DFT results

Calculations on a surface Ru atom (bonded to 6 Al and 4 Ru, and to Cl of the adsorbate; level with the adsorbate-free surface's top heavy atom; one of 2 alike) beside reacted SiMe2Cl2 (split into C2H6Si (on Ru) and 2 × Cl (on Al and Ru)) on bare RuAl(110) (coverage 1.00 per nm²) with RPBE ΔSCF on r2SCAN+rVV10 geometries (remark: its lab check passed, but had no case like this; other products may be lower) yield a Ru 3d5/2 binding energy shift relative to the substrate peak of -0.09 eV.